DFT results

According to PBEsol, the CaY₃Zr₂N₆ (100) surface (#12) (14.2 Å film) has an electronic density of states near the Fermi level (within about 0.2 eV) of 0.114 states/eV per atom.

At the TASK level, a two-dimensional crystal of WSSe (#6) (1 layer) shows an electron effective mass m* of 0.32 m_0.